Calculated properties

CoWP [Pnma] by r²SCAN → density of states within about 0.4 eV of the Fermi energy 0.553 states/eV per atom
Hf₇TiC₄N₄ [Pmm2] by TPSS → density of states within about 0.4 eV of the Fermi energy 0.190 states/eV per atom
TaNb3Al12 [Pmmm], V substituting for Nb (site 2 of 2), 1 in 6 by PBE → density of states within about 0.4 eV of the Fermi energy 0.185 states/eV per atom
In₂NSb [P4̄m2], As_N center, 1 out of 8 by r²SCAN → density of states within about 0.4 eV of the Fermi energy 0.358 states/eV per atom
hexagonal TiB₂, neutral Hᵢ center, 24-atom simulation cell by r²SCAN → density of states within about 0.4 eV of the Fermi energy 0.161 states/eV per atom
Ru₄Rh₂CoNiAl₈ [Cmmm] by PW91 → density of states within about 0.4 eV of the Fermi energy 0.426 states/eV per atom
CdCoO₂ [R3̄m] by vdW-DF2 → density of states within about 0.4 eV of the Fermi energy 0.616 states/eV per atom, spin polarization near the Fermi level -87.86 %, max. atomic spin moment ms 2.570 μB
Hf₂VN₃ [P3̄m1] by MS2 → density of states within about 0.4 eV of the Fermi energy 0.447 states/eV per atom
SnCSi₆ [P4̄2m] by PBEsol → density of states within about 0.4 eV of the Fermi energy 0.211 states/eV per atom
Zr₂SSe₂Te [P3m1], Bi_Se center (site 4 of 4), 1 out of 12 by vdW-DF-cx (remark: doubtful) → density of states within about 0.4 eV of the Fermi energy 0.468 states/eV per atom
cubic Laves phase HfW₂, Re_W center, 1 out of 16 by PBE → density of states within about 0.4 eV of the Fermi energy 0.442 states/eV per atom
CrB-type YbSi [Cmcm], neutral Arᵢ center, 32-atom simulation cell by r²SCAN (remark: doubtful: the average over energy may be far from the value at the Fermi level itself, and can even change the other way) → density of states within about 0.4 eV of the Fermi energy 5.380 states/eV per atom
HfZrTi₂N₄ [I4̄m2] by r²SCAN → density of states within about 0.4 eV of the Fermi energy 0.398 states/eV per atom
Sc₆InSnC₂ [Fm3̄m] by PBE (remark: doubtful) → density of states within about 0.4 eV of the Fermi energy 0.331 states/eV per atom
Hf₂Ti₅N₇ [C2/m], C_N center (site 4 of 4), x_C = 7.14% by PBE → density of states within about 0.4 eV of the Fermi energy 0.380 states/eV per atom
TiSn2S3Se3 [P3m1], Bi substituting for Sn (next to 3 S and 3 Se), 25% Bi by r²SCAN → density of states within about 0.4 eV of the Fermi energy 0.182 states/eV per atom